Calculated properties

r2SCAN gives Cl segregated at the Σ5 (310)[001] symmetric tilt grain boundary in bcc Mo (energetically preferred site, 0.78 nm² of boundary area per solute atom) a shortest Cl-Mo distance from the solute of 2.46 Å, a Bader charge of the Cl solute of -0.83 e and a Voronoi volume of the Cl solute of 16.5 Å³.